Calculated properties

* Hf3ZrV4Ge4 in I4mm: PET-OMat-S (machine-learned potential) S-wave velocity of the polycrystalline material 2.498 km/s, θ_D from elastic constants 326.1 K
* orthorhombic La₆Al₃Zn₂Cd in Cmmm, No. 65: PET-MAD-S 1.6 (machine-learned potential) S-wave velocity of the polycrystalline material 1.399 km/s, θ_D from elastic constants 155.6 K
* Ti3Ru3IrRh2Al3 in Imm2: DFT-PBEsol S-wave velocity of the polycrystalline material 3.753 km/s, θ_D from elastic constants 519.4 K
* tetragonal K₂Ti₂F₄BrCl₃ in I4mm, No. 107: SevenNet-0 (machine-learned potential) S-wave velocity of the polycrystalline material 2.695 km/s, θ_D from elastic constants 318.8 K